compound & symmetry & system & functional & remark & result \\
\hline
AlCa3O & #221 & sodium substituting for calcium (Na_Ca), 1 of 24 replaced & GGA-PBEsol & doubtful & substitution energy 1.17 eV \\
ordered Ta0.6Nb0.4N & #187 & neutral tantalum on the niobium site (Ta_Nb), 40-atom cell, chemical potentials of the pure elements & PET-OMat-S (machine-learned potential) & - & formation energy -0.11 eV \\
YRhPt2 & P4/mmm & neutral Y interstitial, 32-atom cell, from the pure elements & MACE-MPA-0 (machine-learned potential) & doubtful: the cell, or its vacuum, may be too small for this result & formation energy 1.60 eV \\
NiLaGe2(001) surface & #63 & 4.2 Å thick & GGA-PBEsol & - & surface energy 1.31 J/m2 \\
GeSi8C & Cm & Sn substituting for Si (site 5 of 8), 2.08% Sn & LDA & - & calculated gap between filled and empty levels 0.000 eV \\
Al8YCa3 & #156 & neutral calcium vacancy defect (Vac_Ca) (next to 12 Al, 3 Ca and 1 Y), 36-atom simulation cell & HISS & - & density of states within about 0.4 eV of the Fermi level 0.406 states/eV per atom \\
ReSc6O12 & #148 & neutral scandium vacancy defect (Vac_Sc), 38-atom simulation cell & r²SCAN+D3(BJ)-ATM & - & calculated gap between filled and empty levels 0.748 eV \\
AlGa3As2Sb2 & #5 & lead substituting for gallium (Pb_Ga) (site 2 of 2), 1 of 12 replaced & vdW-DF3-opt1 & doubtful: it includes the strain energy of another functional's geometry & substitution energy 1.30 eV \\
InAl2N2As & Cm & neutral Al vacancy (site 1 of 4), 36-atom cell & r²SCAN+SOC & doubtful: a label or description may not fit the structure that was computed & density of states within about 0.4 eV of the Fermi level 0.118 states/eV per atom \\
Bi2Se3O10 & #15 & arsenic substituting for selenium (As_Se) (3-fold site), 1 of 6 replaced & HSE06 & - & calculated widest gap near the Fermi level 2.435 eV; calculated gap between filled and empty levels 2.150 eV; net spin moment of the cell 1 μB; largest spin moment on one atom 0.158 μB \\
CsK3Hf4Te8 & R3m & - & HSE06 & - & formation energy -0.99 eV/atom \\
Ga3In2P4Sb & #8 & silicon substituting for phosphorus (Si_P) (site 4 of 4), 1 of 12 replaced & r²SCAN & - & lattice constant a 7.048 Å; lattice constant b 4.072 Å; lattice constant c 16.99 Å; mean distance from the doped site to its 4 nearest neighbours 2.466 Å; change in volume per atom 0.093 % \\
ordered Sn0.4Ge0.2Si0.4 & #1 & neutral silicon vacancy defect (Vac_Si) (site 3 of 4), 30-atom cell, chemical potentials of the pure elements & r²SCAN & doubtful & formation energy 2.60 eV \\
HfSTe & #10 & freestanding sheet, 1-layer slab & BEEF-vdW & - & work function 5.18 eV \\
Pd6Sb2P & #189 & - & HSE06 & doubtful: it includes the strain energy of another functional's geometry & formation energy -0.60 eV/atom \\
NaCl-type GaTe(110) surface & - & 10.2 Å thick & LDA & - & density of states within about 0.2 eV of the Fermi level 0.455 states/eV per atom \\
Al2GaIn2Sb5 & #119 & - & HSE06 & - & calculated band gap 1.00 eV \\
A15 Nb3Sb & - & neutral niobium vacancy defect (Vac_Nb), 32-atom simulation cell & r²SCAN & doubtful: the average over energy may be far from the value at the Fermi level itself, and can even change the other way & density of states within about 0.4 eV of the Fermi level 0.630 states/eV per atom \\
CuRb2Cl2Br2 & #14 & silver substituting for copper (Ag_Cu), 1 of 4 replaced & MS-PBEl & doubtful: the moment doesn't fit the electron count, so bands are partly filled on this k-mesh & net spin moment of the cell 2.493 μB; largest spin moment on one atom 0.508 μB \\
InZr3C & #12 & - & LDA & doubtful: it includes the strain energy of another functional's geometry & formation energy -0.57 eV/atom \\
Fe2Si8As3P5 & #1 & - & HSE06 & - & onset of strong absorption (10 per μm) 2.651 eV; reflectance at 589 nm 37.78 %; refractive index at 589 nm 4.190; extinction coefficient at 589 nm 0.006; refractive index at 193 nm 2.206; extinction coefficient at 193 nm 3.403 \\
MgZn5SSe5 & Cm & Sb substituting for Zn (site 1 of 5), 1 in 15 & r²SCAN+D3(BJ) & - & net spin moment of the cell 1 μB; largest spin moment on one atom 0.365 μB \\
Lu4S5O3 & #8 & - & LDA & doubtful: it includes the strain energy of another functional's geometry & formation energy -2.29 eV/atom \\
SrCaRuCuZn6 & Cm & - & r²SCAN+SOC & doubtful: it includes the strain energy of another functional's geometry & energy of mixing from Sr2RuCuZn6 and Ca2RuCuZn6 in the C2/m structure 1.789 meV/atom \\